First-principles data

zinc-blende GaAs in F-43m, As on Ga's site next to Sn on Ga's site, charge 0, spin 1/2, about Cs symmetry, nucleus: As with 4 Ga at 2.44 to 2.45 Å, 5.56 Å from the atom with the most spin / r2SCAN on HSE06 geometries / eQV_zz/h at the ⁷⁵As nucleus -13.3 MHz / local spin population from Voronoi analysis 0.014 electrons
4H-silicon carbide, As-for-Si substitution paired with a Ti-for-Si substitution, 4H polytype, charge 0, spin 1/2, on the hexagonal site of Si and the quasi-cubic site of Si, about Cs symmetry, nucleus: As with 4 C at 1.89 to 1.94 Å, part of the defect, 3.2 Å from the atom with the most spin / PBEsol on HSE06 geometries / eQV_zz/h at the ⁷⁵As nucleus -27.5 MHz / local spin population from Voronoi analysis 0.033 electrons